| formula | symmetry | functional | mean nearest-neighbour (NN) distance of tellurium for a coordination number of 5 [angstrom] |
|---|---|---|---|
| Y2Ag2S2TeSe | P1 | r2SCAN | 2.953 |